Compound  Space group  Theory  Remark  Electron effective mass [m0]
ordered In₀.₈Al₀.₂P  I-4m2  GAM  -  0.12
GaAl6BN8  F-43m  WC  -  0.42
CsHHfF₆  P1  GGA-PBEsol  -  0.60
Be₂MgSe₃  Cc  r2SCAN meta-GGA  -  0.38
Ni₃Ti₂ZrSi₃  P3m1  GGA-PBEsol  -  0.80
HfBaLi₂O₄  I-42m  PBEsol+U  -  0.55
ordered ZnS₀.₇₅Te₀.₂₅  Cm  r2SCAN meta-GGA  -  0.19
AlInSi2S6  Cm  LMBJ  -  0.57
BaSb2B2O7  R32  mTASK  -  0.66
Tl₃La₃S₃Te₂Se  Cm  GGA-PBEsol  doubtful  0.89
ordered Sc₀.₅In₀.₅N  P4/nmm  r²SCAN+D3(BJ)  -  0.34
Y₄N₂BrCl₅  Cm  GGA-PBEsol  -  1.41
HgMg4S2Te3  R3m  GGA-PBEsol  -  0.10
K₂Sb₂STe₂Se  P1  HSE06 hybrid DFT  -  0.39
GaBiAg₂S₄  I-4  GGA-PBEsol  doubtful  0.51
K₂SbBr₅  C2  GGA-PBEsol  doubtful  0.41
GaIn₂Ag₃O₆  C2/m  GGA-PBEsol  -  0.30
InYSe₂  R3m  rVV10  -  0.46
Mg₃PbSe₂Te₂  Amm2  GGA-PBEsol  -  0.29
Mg₂Ge₂PN₃  C2  r2SCAN meta-GGA  -  0.25
NaBe4As3  R-3m  mBEEF  -  0.35
AuLi₂H₅  I4mm  TASK  -  0.42
AlGaIn₂Sb₂P₂  P1  r²SCAN+SOC  -  0.08
Ga₄S₄TeSe  Imm2  mBJ  -  0.57
Bi₂BaLi₄  R-3m  r2SCAN meta-GGA  -  0.39
NaF₃  R-3m  TASK  doubtful  4.96
strontium zinc oxide  R-3m  r2SCAN meta-GGA  -  0.54
PtAgNaBr₆  P312  r2SCAN meta-GGA  -  1.53
K₂Fr₂Br₃Cl  Pm  r2SCAN meta-GGA  -  0.38
ZnPdY₂O₆  R-3  HSE06 hybrid DFT  -  1.51
ZnCd₃Te₂S₂  Pmm2  rSCAN  -  0.11
Mg2HgSTe2  Imm2  HISS  -  0.19